With MACE-MPA-0 (machine-learned potential), we obtain for hexagonal Al3NiLa3Ge2 [P-62m, No. 189] an E_form of -0.68 eV/atom.
With r²SCANh, we obtain for monoclinic AlSc4SiNO8 [P2_1/c, No. 14] (on the lattice of Y4AlSiNO8) a theoretical bandgap energy of 4.87 eV.
Calculations on monoclinic HgAg2GeSSe3 [Cm, No. 8] with PBEsol yield an E_form of -0.19 eV/atom.
Calculations on tetragonal Pb2SnSi13 [P-42m, No. 111] (+2.4% biaxial strain in the (001) plane) with HSE06 yield a theoretical lowest direct band-gap energy E_dir of 0.447 eV.
Calculations on rhombohedral Nb5C4N [R-3m, No. 166] (at 2.5 GPa) with SG4 yield a near-Fermi-level density of states (DOS, window half-width ≈ 0.2 eV) of 0.369 states/eV per atom.
Calculations on tetragonal WMo2Ge2 [P4/mbm, No. 127] with r2SCAN yield a calculated density of 11.40 g/cc, an average nearest-neighbour interatomic distance of 2.564 Å, a lattice parameter along the a axis of 6.829 Å, a unit-cell edge length c of 3.256 Å and a mean distance between the molybdenum site and the 6 closest atoms of 2.585 Å.
With LDA, we obtain for orthorhombic W2Si3C5 [Imm2, No. 44] (+3% uniaxial strain along [010]) (remark: doubtful: the cells may differ in a second way, such as a distortion that only some of them made, so their differences needn't come from the stated change) a volume of 11.2 Å³/atom.
With HSE06, we obtain for V4CrSe4 [I4/m] a theoretical bandgap energy of 0.77 eV.
With r²SCAN+rVV10, we obtain for trigonal Ga2Ir2ScSr [P-3m1, No. 164] a volume of 20.1 Å³/atom.
Calculations on monoclinic C4H10F4SnS2 [P2_1/c, No. 14] with LDA yield a theoretical lowest direct band-gap energy E_dir of 4.065 eV.
Calculations on monoclinic C2H4N4 [P2_1/c, No. 14] (at 1 GPa) with LDA yield a hole effective mass (harmonic mean over directions) of 5.468 m0.
Calculations on monoclinic C4H3BrN2 [P2_1/c, No. 14] with rVV10 yield a lowest zone-center optical phonon frequency (negative if imaginary) of 24.23 cm-1.
Calculations on orthorhombic AuAsF4 [Pmn2_1, No. 31] with PBEsol yield a near-Fermi-level density of states (DOS, window half-width ≈ 0.4 eV) of 0.111 states/eV per atom.
With LDA, we obtain for tetragonal PI5 [P4/nmm, No. 129] (at 4 GPa) a theoretical bandgap energy of 0.00 eV.
With r2SCAN, we obtain for cubic CaNaSb [F-43m, No. 216] an electron effective mass m* of 0.54 m0.
With r2SCAN, we obtain for orthorhombic Ta2PbO6 [Pmma, No. 51] an electron effective mass m* of 0.65 m0.